DFT results

When Mo$_{2}$PtCu (Pmm2, No. 25) is calculated with PBEsol, the lowest Γ-point phonon frequency excluding acoustic modes (imaginary reported as negative) is 91.40 cm-1, the electron-phonon coupling strength λ is 0.380 and the electronic MFP λ$_{e}$ (T = 300 K) is 6.379 nm.
We ran r²SCAN on Mg$_{4}$ZnO$_{5}$ (Immm, No. 71) and found that its first-shell Mg bond distance (max.) is 2.107 Å.
We ran PET-OMat-S (machine-learned potential) on ScSi2 (P21/m) (on the lattice of TiSi2) (remark: without LO-TO splitting) and found that its top zone-centre optical mode is 490 cm-1.
We ran r2SCAN+D4+SOC on BaAl$_{2}$Se$_{2}$Te$_{2}$ (Cccm, No. 66) (uniaxial [100] strain of +2%) and found that its E$_{strain}$ is 2.649 meV atom⁻¹ and its uniaxial stress (+ tensile, − compressive) is 1.316 GPa.
When CsRhS2 (Immm) is calculated with PET-OMat-S (machine-learned potential), the V/N is 30 Å³/atom.
In experiments on Al0.5In0.5P (alloy, F-43m), the smallest direct gap is 2.61 eV (film, 6e+17 carriers per cm³, p-type cladding layer in laser structure, photoreflectance). When CuPt-ordered InAlP$_{2}$ (-1% (0001) biaxial strain) is calculated with HSE06, the theoretical lowest direct bandgap is 2.485 eV, the E$_{strain}$ is 2.622 meV atom⁻¹ and the average in-plane normal stress (+ tensile, − compressive) is -1.751 GPa.
When BaSr$_{2}$CaO$_{4}$ (Cmmm, No. 65) is calculated with B3LYP, the theoretical energy gap is 4.6 eV.
When BaMgAg (P4/nmm, No. 129) is calculated with HISS (remark: without LO-TO splitting), the top zone-centre optical mode is 189 cm-1.
We ran PBEsol on Mn$_{2}$As (dimanganese arsenide) (P4/nmm, No. 129) and found that its formation energy from the elements is -0.2 eV/atom.
We ran SevenNet-l3i5+D3(BJ) (machine-learned potential) on PtN$_{2}$O$_{2}$ (R-3m, No. 166) (under an applied pressure of 3 GPa) and found that its V/N is 14 Å³/atom.
We ran HISS on Sc$_{2}$SnAs (R-3m, No. 166) (remark: without LO-TO splitting) and found that its top zone-centre optical mode is 278 cm-1.
When MgBeSn$_{2}$P$_{2}$As$_{2}$ (P1, No. 1) is calculated with HSE06, the average distance from Mg to its 4 nearest neighbors is 2.545 Å.
When TiS$_{2}$ (titanium disulfide) (R3m, No. 160) (lattice fixed to that of TiSe$_{2}$) is calculated with rVV10 (remark: without LO-TO splitting), the top zone-centre optical mode is 339 cm-1.
We ran rSCAN on NbCoSi (F-43m, No. 216) (uniaxial [111] strain of +3%) and found that its theoretical energy gap is 1.1 eV.
We ran mBEEF on K$_{5}$RbAu$_{4}$BrCl (Imm2, No. 44) and found that its theoretical energy gap is 1.0 eV.
We ran PBEsol on Ba$_{2}$SrO$_{3}$ (Immm, No. 71) and found that its effective mass of electrons is 0.50 m_e.